Q: What does HSE06 give for the (100) GaAlO3 surface (Pna2_1) (outermost layer 3 O, subsurface 2 O, from the bulk band edges)?
A: The electron affinity is 3.26 eV.

Task: estimate the r2SCAN with HSE06 band edges result for Ba3Ir(CN)3 (P63/m) (remark: only lower bounds).
Answer: p type limit above valence band -0.17 eV

Task: estimate the DD-RSH-CAM result for the Mg_Na defect in Na2PtH6 (Fm-3m).
Answer: transition level above valence band (+1/-1) 5.45 eV and transition level below conduction band (+1/-1) 0.61 eV

Task: estimate the r²SCAN result for the (100) surface of Mg3Mn2Al18 (Fd-3m) (ending in 4 Al over Al).
Answer: work function 4.16 eV

Q: What does HSE06 give for a (001)-oriented surface of MnP2O6 (manganese(II) metaphosphate) (C2/c) (outermost layer 2 O, subsurface O and P, from the bulk band edges)?
A: The electron affinity is 2.43 eV.

Task: estimate the r2SCAN+rVV10 result for the (01-2) Pd(AsF6)2 surface (P-1) (outermost layer half a plane of F, subsurface half a plane of F, half a plane of PdAs2, half a plane of F, half a plane of F and 2 F, from the bulk band edges).
Answer: electron affinity 7.38 eV

Task: estimate the r2SCAN+rVV10 result for the (10-1) AgMo6Te6 surface (C2/m) (outermost layer Te, subsurface Te, Ag and Mo and, on the other side, outermost layer Te, subsurface Te and Mo).
Answer: mean surface energy 0.33 J/m² and mean tensile surface stress averaged over directions 0.0 N/m

Task: estimate the r²SCAN result for the (110) Be2TeSe surface (P-4m2) (outermost layer half a plane of Be, subsurface TeSe).
Answer: outer atoms move out from slab middle (Be) -1.70 Å

Task: estimate the r2SCAN+rVV10 with HSE06 band edges result for the H_i defect in MgCd4S5 (R3m) (in the growth limit that most favours this defect).
Answer: formation energy with Fermi level in mid gap 1.40 eV

Task: estimate the r2SCAN+rVV10 result for a random solid solution of Mo0.641W0.359S2 (R3m).
Answer: formation energy -0.96 eV per atom

Task: estimate the r²SCAN result for the (021) BaLaSi2 surface (Cmcm) (outermost layer La, subsurface Si).
Answer: outer atoms move out from slab middle (La) -0.07 Å

Q: What does r2SCAN with HSE06 band edges give for the Ge_Zn defect in stannite copper zinc germanium sulfide (I-42m) (remark: further charges may be stable)?
A: The unpaired electrons (charge +2) is 0.00, the unpaired electrons (charge +1) is 1 and the unpaired electrons (charge 0) is 0.00.

Q: What does HSE06 give for the (001) La3ONSe2 surface (C2/m) (outermost layer Se, subsurface La, from the bulk band edges)?
A: The ionization energy is 5.89 eV.

Task: estimate the r2SCAN+rVV10 result for the (110) AgHg2InSe4 surface (I-42m) (outermost layer half a plane of Hg2Se2, subsurface AgInSe2).
Answer: outer atoms move out from slab middle (Se) 0.16 Å and outer atoms move out from slab middle (Hg) -0.99 Å

Task: estimate the r2SCAN with HSE06 band edges result for the V_Ti defect in Mg3ZrTi2N6 (C2/m) (in the growth limit that most favours this defect) (remark: further charges may be stable; By its imaginary polar vibration the perfect crystal would distort at 0 K, and these numbers are for the undistorted form).
Answer: formation energy with Fermi level in mid gap 5.69 eV

Task: estimate the r²SCAN result for the (111) surface of BaY2O4 (Fd-3m) (ending in half a plane of Y over Ba).
Answer: empty surface states below conduction bottom 2.78 eV and tensile surface stress averaged over directions 0.1 N/m

Q: What does r2SCAN with HSE06 band edges give for the Li_Ca defect in Ca2Hf7O16 (R-3) (remark: further charges may be stable)?
A: The transition level above valence band (+2/+1) is 0.84 eV, the transition level below conduction band (+2/+1) is 5.14 eV, the transition level above valence band (+1/-1) is 1.07 eV and the transition level below conduction band (+1/-1) is 4.90 eV.

Q: What does r2SCAN+U give for a (01-12)-oriented surface of Sr3NiNb2O9 (strontium nickel niobate) (P-3m1) (outermost layer half a plane of O, subsurface SrNbO, from the bulk band edges)?
A: The ionization energy is 5.55 eV.

Q: What does r²SCAN give for the (11-21) Y3Ni2In3 surface (P-62m) (outermost layer half a plane of In, subsurface Y)?
A: The work function is 3.55 eV.

Q: What does r2SCAN with HSE06 band edges give for the Ba_Cs defect in CsSi(P2O7)F (P2_1) (in the growth limit that most favours this defect)?
A: The formation energy with Fermi level in mid gap is 1.20 eV.

Task: estimate the HSE06 result for the (21-30) surface of CuH (P63mc) (ending in CuH over CuH, from the bulk band edges).
Answer: ionization energy 5.04 eV

Q: What does r²SCAN give for the neutral V_Zn defect in Zn5Se4S (R3m) (Wyckoff position 3a at (0, 0, 0.2), Zn-rich limit)?
A: The formation energy is 3.63 eV.

Q: What does r²SCAN give for the (0001) La2Au4SnBi surface (P-3m1) (outermost layer Bi, subsurface Au)?
A: The work function is 5.01 eV.

Q: What does r²SCAN give for a (10-10)-oriented surface of Cr2N (dichromium nitride) (P-31m) (outermost layer Cr2N, subsurface Cr2N and Cr2N)?
A: The work function is 3.96 eV.
Measurements on Cr2N (P-31m) find a work function of 3.45 eV (film, ion-plasma coating, glow-discharge cleaned, contact potential difference).